DFT results

Within ωB97M-V//PBE0-D3(BJ), the gas-phase reaction Ga(NEtMe)3 → GaH(NEtMe)2 + MeN=CHMe (remark: not checked against measurements) is found to have a one-step activation enthalpy at 298 K of 159.1 kJ mol⁻¹, a one-step free-energy barrier, ΔG‡, at T = 298 K and p = 1 bar of 164 kJ mol⁻¹, a one-step free-energy barrier, ΔG‡, at T = 500 K and p = 1 bar of 166 kJ mol⁻¹ and a one-step free-energy barrier, ΔG‡, at T = 700 K and p = 1 bar of 168 kJ mol⁻¹.
Within CCSD(T)//PBE0-D3(BJ), the gas-phase reaction AlEt2Cl + HF → AlEt2F + HCl (remark: not checked against measurements; the saddle lies below the separated products; the reactants first form a complex; the barrier from the reactants' complex may be much higher) is found to have an apparent enthalpy barrier of the single step at 298 K, relative to infinitely separated reactants of -33.5 kJ mol⁻¹.
the gas-phase addition pathway from MoO₂I₂ + H₂ to Mo(OH)₂I₂ was studied in PBE0-D3(BJ)//ωB97X-D3(BJ) (remark: not checked against measurements), where its 298 K activation enthalpy for the singlet channel measured from the separated-reactant asymptote equals 198.0 kJ mol⁻¹.
Within CCSD(T)//PBE0-D3(BJ), the gas-phase reaction ZnH(SiH3) → Zn + SiH4 (remark: not checked against measurements) is found to have a one-step activation enthalpy at 298 K of 274.3 kJ mol⁻¹.
the gas-phase ligand exchange MoOF4 + SiH3N(CH3)2 → MoO(N(CH3)2)F3 + SiH3F was studied in ωB97M-V//ωB97X-D3(BJ) (ωB97X-V for some structures) (remark: not checked against measurements), where its 298 K activation enthalpy for the singlet channel measured from the separated-reactant asymptote equals -26.5 kJ mol⁻¹.
Within PBE0-D3(BJ)//ωB97X-D3(BJ), the gas-phase reaction TiCl4 + cyclo[CH2SiH2CH2SiH2] → Ti(CH2SiH2CH2SiH2Cl)Cl3 (second reactant: a molecular model of a carbosilane ring of two Si; surface modeled: a low-k organosilicate) (remark: not checked against measurements; another of the model's groups binds in the highest saddle, which may lie too low) is found to have a 298 K activation enthalpy for the singlet channel measured from the separated-reactant asymptote of 114.8 kJ mol⁻¹.
the gas-phase reaction AlH2(vinyl) → AlH + C2H4 was studied in r2SCAN-D4//ωB97M-V (remark: not checked against measurements), where its one-step activation enthalpy at 298 K equals 252.7 kJ mol⁻¹.
Within r2SCAN-D4//ωB97X-D3(BJ), the gas-phase abstraction Ru(CH2CHCHCH2)(PhEt) + Cl → Ru(cyclo[C(CHCH3)CHCHCHCHCH])(CH2CHCHCH2) + HCl (PhEt: ethylbenzene) (remark: the same calculation in ωB97M-V missed its lab check on activation energies; the saddle lies below the separated products) is found to have a 298 K activation enthalpy for the doublet channel measured from the separated-reactant asymptote of -81.9 kJ mol⁻¹.
the gas-phase reaction Zn(C₂H₅)₂ + HI → Zn(C₂H₅)I + C₂H₆ was studied in r2SCAN-D4//ωB97X-D3(BJ) (remark: the same calculation in ωB97M-V missed its lab check on activation energies), where its 298 K activation enthalpy for the singlet channel measured from the separated-reactant asymptote equals -4.3 kJ mol⁻¹.
Within ωB97M-V//ωB97X-D3(BJ), the gas-phase reaction HfCpCl3 + Si(OH)(NH2)3 → Hf(OSi(NH2)3)Cl3 + CpH (second reactant: a molecular model of a silanol on nitride; surface modeled: silicon nitride) (remark: not checked against measurements; another of the model's groups binds in the highest saddle, which may lie too low) is found to have a 298 K activation enthalpy for the singlet channel measured from the separated-reactant asymptote of 15.3 kJ mol⁻¹.
Within ωB97M-V//ωB97X-D3(BJ), the gas-phase reaction Hf(CH3)2Cp2 + SiH(NH2)3 → HfH(CH3)Cp2 + Si(CH3)(NH2)3 (second reactant: a molecular model of a hydride on nitride; surface modeled: silicon nitride) (remark: not checked against measurements) is found to have a 298 K activation enthalpy for the singlet channel measured from the separated-reactant asymptote of 76.8 kJ mol⁻¹.
the gas-phase reaction SiH3N(CH3)2 → SiHN(CH3)2 + H2 was studied in ωB97M-V//PBE0-D3(BJ) (remark: this method missed its lab check on main-group barriers), where its ΔH‡(298 K), single step equals 253.9 kJ mol⁻¹.
Within ωB97M(2)//PBE0-D3(BJ), the gas-phase reaction HfCl3(NHEt) → HfHCl3 + HN=CHMe (remark: not checked against measurements; the saddle lies below the separated products) is found to have a one-step activation enthalpy at 298 K of 166.1 kJ mol⁻¹.
Within CCSD(T)//PBE0-D3(BJ), the gas-phase reaction ZnCl(OiPr) → ZnHCl + Me2CO (remark: not checked against measurements) is found to have a one-step activation enthalpy at 298 K of 130.6 kJ mol⁻¹.
Within ωB97M-V//PBE0-D3(BJ), the gas-phase reaction P(NMe2)3 + NH3 → P(NH2)(NMe2)2 + HNMe2 (remark: not checked against measurements; the barrier from the reactants' complex may be much higher) is found to have an apparent enthalpy barrier of the single step at 298 K, relative to infinitely separated reactants of 186.1 kJ mol⁻¹, an apparent Gibbs free energy barrier of the single step at 298 K and 1 bar, relative to infinitely separated reactants of 236 kJ mol⁻¹, an apparent Gibbs free energy barrier of the single step at 500 K and 1 bar, relative to infinitely separated reactants of 269 kJ mol⁻¹ and an apparent Gibbs free energy barrier of the single step at 700 K and 1 bar, relative to infinitely separated reactants of 301 kJ mol⁻¹.
gas-phase abstraction from In(CH₃)₃ by OH to form In(CH₂)(CH₃)₂ and H₂O was studied in r2SCAN-D4//ωB97X-D3(BJ) (remark: the same calculation in ωB97M-V missed its lab check on activation energies; the saddle lies below the separated products), where its 298 K activation enthalpy for the doublet channel measured from the separated-reactant asymptote equals -82.3 kJ mol⁻¹.
Within CCSD(T)//PBE0-D3(BJ), the gas-phase reaction B(OtBu)3 + H2S → B(OtBu)2(SH) + tBuOH (remark: not checked against measurements; the barrier from the reactants' complex may be much higher) is found to have an apparent enthalpy barrier of the single step at 298 K, relative to infinitely separated reactants of 122.6 kJ mol⁻¹.
Within CCSD(T)//PBE0-D3(BJ), the gas-phase reaction PtMe2(cod) + NH3 → PtMe(NH2)(cod) + CH4 (cod: 1,5-cyclooctadiene) (remark: not checked against measurements; the barrier from the reactants' complex may be much higher) is found to have an apparent enthalpy barrier of the single step at 298 K, relative to infinitely separated reactants of 159.7 kJ mol⁻¹.
Within ωB97M-V//PBE0-D3(BJ), the gas-phase reaction CdEt2 → CdHEt + C2H4 (remark: not checked against measurements) is found to have a one-step activation enthalpy at 298 K of 207.6 kJ mol⁻¹, a one-step free-energy barrier, ΔG‡, at T = 298 K and p = 1 bar of 210 kJ mol⁻¹, a one-step free-energy barrier, ΔG‡, at T = 500 K and p = 1 bar of 211 kJ mol⁻¹ and a one-step free-energy barrier, ΔG‡, at T = 700 K and p = 1 bar of 212 kJ mol⁻¹.
Within r2SCAN+rVV10//PBE0-D3(BJ), the gas-phase reaction Al(CH3CH(CH2)CH3)2(Me-amd) → Al(CH3NC(CH2)NCH3)(CH3CH(CH2)CH3) + CH3CH(CH3)CH3 (Me-amd: N,N'-dimethylacetamidinate) (remark: the same calculation in ωB97M-V missed its lab check on main-group barriers) is found to have a ΔH‡(298 K), single step of 228.4 kJ mol⁻¹.
the gas-phase reaction Ni(Me-amd)2 + H2O → Ni(OH)(Me-amd) + HMe-amd (Me-amd: N,N'-dimethylacetamidinato) was studied in r2SCAN-D4//PBE0-D3(BJ) (remark: not checked against measurements; the saddle lies below the separated products; the products need a change of spin; the barrier from the reactants' complex may be much higher), where its apparent enthalpy barrier of the single step at 298 K, relative to infinitely separated reactants equals 24.9 kJ mol⁻¹.
Within PW6B95-D3(BJ)//ωB97X-D3(BJ), the insertion SiH₄(g) + GeH₂(g) → GeH₃SiH₃(g) (remark: the same calculation in ωB97M-V missed its lab check on activation energies) is found to have a 298 K activation enthalpy for the singlet channel measured from the separated-reactant asymptote of -22.8 kJ mol⁻¹.
Within PBE0-D3(BJ), the gas-phase reaction WCp2H2 + NH3 → WCp2H(NH2) + H2 (remark: not checked against measurements; the barrier from the reactants' complex may be much higher) is found to have an apparent enthalpy barrier of the single step at 298 K, relative to infinitely separated reactants of 242.9 kJ mol⁻¹ and an entropy of activation at 298 K and 1 bar (elementary step, from separated reactants) of -140 J/(mol K).
Within ωB97M-V//ωB97X-D3(BJ), the NiH(tmeda)Cl + SiH₃SiH₂Cl product channel of the gas-phase Ni(tmeda)Cl₂ + Si₂H₆ reaction (tmeda: tetramethylethylenediamine) (remark: not checked against measurements; the saddle lies below the separated products) is found to have an enthalpy of activation at 298 K (triplet pathway, from separated reactants) of 77.3 kJ mol⁻¹.
Within PBE0-D3(BJ), the gas-phase reaction Mg(vinyl)2 → MgH(vinyl) + C2H2 (remark: not checked against measurements) is found to have a one-step activation enthalpy at 298 K of 190.2 kJ mol⁻¹ and a ΔS‡ (298 K, 1 bar), one step of -13 J/(mol K).
the gas-phase reaction Sc(OMe)3 + NH3 → Sc(NH2)(OMe)2 + MeOH was studied in ωB97M-V//PBE0-D3(BJ) (remark: not checked against measurements; the saddle lies below the separated products; the reactants first form a complex; the barrier from the reactants' complex may be much higher), where its apparent enthalpy barrier of the single step at 298 K, relative to infinitely separated reactants equals -23.1 kJ mol⁻¹, its apparent Gibbs free energy barrier of the single step at 298 K and 1 bar, relative to infinitely separated reactants equals 26 kJ mol⁻¹, its apparent Gibbs free energy barrier of the single step at 500 K and 1 bar, relative to infinitely separated reactants equals 60 kJ mol⁻¹ and its apparent Gibbs free energy barrier of the single step at 700 K and 1 bar, relative to infinitely separated reactants equals 93 kJ mol⁻¹.
the gas-phase reaction Ir(EtCp)(cod) → IrH(cod) + cyclo[C(CHCH3)CHCHCHCH] (cod: 1,5-cyclooctadiene) was studied in CCSD(T)//PBE0-D3(BJ) (remark: the same calculation in ωB97M-V missed its lab check on main-group barriers; the saddle lies below the separated products), where its ΔH‡(298 K), single step equals 325.8 kJ mol⁻¹.
the vapor-phase ligand metathesis of Si(CH₃)₄ with BH₃ giving SiH(CH₃)₃ and BH₂CH₃ was studied in ωB97M-V//ωB97X-D3(BJ) (remark: not checked against measurements), where its 298 K activation enthalpy for the singlet channel measured from the separated-reactant asymptote equals 49.5 kJ mol⁻¹.
the gas-phase reaction Al(OEt)3 + H2S → Al(OEt)2(SH) + EtOH was studied in ωB97M-V//PBE0-D3(BJ) (remark: not checked against measurements; the saddle lies below the separated products; the reactants first form a complex; the barrier from the reactants' complex may be much higher), where its apparent enthalpy barrier of the single step at 298 K, relative to infinitely separated reactants equals -20.9 kJ mol⁻¹, its apparent Gibbs free energy barrier of the single step at 298 K and 1 bar, relative to infinitely separated reactants equals 26 kJ mol⁻¹, its apparent Gibbs free energy barrier of the single step at 500 K and 1 bar, relative to infinitely separated reactants equals 58 kJ mol⁻¹ and its apparent Gibbs free energy barrier of the single step at 700 K and 1 bar, relative to infinitely separated reactants equals 90 kJ mol⁻¹.
Within PW6B95-D3(BJ)//ωB97X-D3(BJ), the gas-phase ligand exchange TaI5 + SiH3N(CH3)2 → Ta(N(CH3)2)I4 + SiH3I (remark: not checked against measurements) is found to have a 298 K activation enthalpy for the singlet channel measured from the separated-reactant asymptote of 20.8 kJ mol⁻¹.
the gas-phase reaction Zr(OtBu)4 + H2O → Zr(OH)(OtBu)3 + tBuOH was studied in ωB97M-V//PBE0-D3(BJ) (remark: not checked against measurements; the saddle lies below the separated products; the reactants first form a complex; the barrier from the reactants' complex may be much higher), where its apparent enthalpy barrier of the single step at 298 K, relative to infinitely separated reactants equals -13.2 kJ mol⁻¹, its apparent Gibbs free energy barrier of the single step at 298 K and 1 bar, relative to infinitely separated reactants equals 47 kJ mol⁻¹, its apparent Gibbs free energy barrier of the single step at 500 K and 1 bar, relative to infinitely separated reactants equals 88 kJ mol⁻¹ and its apparent Gibbs free energy barrier of the single step at 700 K and 1 bar, relative to infinitely separated reactants equals 128 kJ mol⁻¹.
the gas-phase reaction Si(OMe)4 + H2S → Si(OMe)3(SH) + MeOH was studied in ωB97M-V//PBE0-D3(BJ) (remark: not checked against measurements; the barrier from the reactants' complex may be much higher), where its apparent enthalpy barrier of the single step at 298 K, relative to infinitely separated reactants equals 124.7 kJ mol⁻¹, its apparent Gibbs free energy barrier of the single step at 298 K and 1 bar, relative to infinitely separated reactants equals 174 kJ mol⁻¹, its apparent Gibbs free energy barrier of the single step at 500 K and 1 bar, relative to infinitely separated reactants equals 206 kJ mol⁻¹ and its apparent Gibbs free energy barrier of the single step at 700 K and 1 bar, relative to infinitely separated reactants equals 238 kJ mol⁻¹.